Within transition-state theory on rev-vdW-DF2//r2SCAN+rVV10, the reaction [C5H13O2Si]* + Hf(NEtMe)4 → NEtMe* + [C5H13O2Si]Hf(NEtMe)3* (Hf(NEtMe)4 = tetrakis(ethylmethylamido)hafnium) at a full inhibitor layer of trimethoxy(propyl)silane (bound by Si(nPr)(OMe)3 + H* → SiC5H13O2* + CH4O; 2.5 per nm²) on non-crystalline HfO$_{2}$ with 6.7 surface OH groups per square nanometer (cell footprint 1.19 nm², gas pressure set to 10 Pa) (remark: not checked against measurements; from a constrained structure, not a true saddle; one patch of a glass that a learned potential made; with estimated vibrations) is found to have an E$_{a}$(from adsorbed state, 250 °C) in the Arrhenius rate law of 2.78 eV, a log10 of the rate constant from the adsorbed state in s⁻¹ at 250 °C of -17.4 and a decadic logarithm of the reaction probability per incident molecule at 250 °C of -32.4. The reaction O-H* + HfCl4 → O-HfCl3* + HCl at a full inhibitor layer of (dimethylamino)trimethylsilane (bound by SiMe3(NMe2) + H* → SiC3H9* + C2H7N; 2.8 per nm²) on non-crystalline SiO$_{2}$ with 4.1 surface OH groups per square nanometer (cell footprint 1.45 nm², gas pressure set to 10 Pa) was studied in transition-state theory on ωB97M-V//r2SCAN+rVV10 (remark: not checked against measurements; one patch of a glass that a learned potential made; the slab has a lower form; with estimated vibrations), where its E$_{a}$(from adsorbed state, 250 °C) in the Arrhenius rate law equals 1.04 eV, its log10 of the rate constant from the adsorbed state in s⁻¹ at 250 °C equals 1.6, its log10 of the back-reaction rate constant in s⁻¹ at 250 °C equals 6.5 and its decadic logarithm of the reaction probability per incident molecule at 250 °C equals -10.0. Within transition-state theory on optB88-vdW//r2SCAN+rVV10, the reaction NMe3 → C3H8N* + H* (by C-H scission; NMe3 = trimethylamine) on clean Ru(0001) (cell footprint 1.01 nm², gas pressure set to 10 Pa) (remark: r2SCAN+rVV10 missed its lab check on sticking probabilities) is found to have an E$_{a}$(from adsorbed state, 250 °C) in the Arrhenius rate law of 0.63 eV, a log10 of the rate constant from the adsorbed state in s⁻¹ at 250 °C of 6.8, a log10 of the back-reaction rate constant in s⁻¹ at 250 °C of 4.1 and a decadic logarithm of the reaction probability per incident molecule at 250 °C of 0.0. Within transition-state theory on r2SCAN+rVV10, the reaction Ru(EtCp)2 → C14H17Ru* + H* (by C-H scission; Ru(EtCp)2 = bis(ethylcyclopentadienyl)ruthenium) at a full inhibitor layer of acetic acid (bound by AcOH → C2H3O2* + ½ H2; 7.4 per nm²) on clean W(110) (cell footprint 1.48 nm², gas pressure set to 10 Pa) (remark: not checked against measurements; from a constrained structure, not a true saddle; the inhibitors move aside, over an unknown barrier; with estimated vibrations) is found to have an E$_{a}$(from adsorbed state, 250 °C) in the Arrhenius rate law of 3.37 eV, a base-10 logarithm of the Arrhenius A factor for reaction from the adsorbed precursor state in s⁻¹ at 250 °C of 12.6, a log10 of the rate constant from the adsorbed state in s⁻¹ at 250 °C of -19.8 and a decadic logarithm of the reaction probability per incident molecule at 250 °C of -33.3.